Simulation summary

r2SCAN+rVV10 gives initially clean W(110) after adsorption of 1.2 O atoms per nm² (0.85 nm² surface cell) (remark: from a provisional projection) a mean ICOHP of the intact back bonds to W before the modification (surface W bonded to 1 O of the added atoms) of -2.60 eV and a mean ICOHP of the intact back bonds to W after the modification (surface W bonded to 1 O of the added atoms) of -2.33 eV.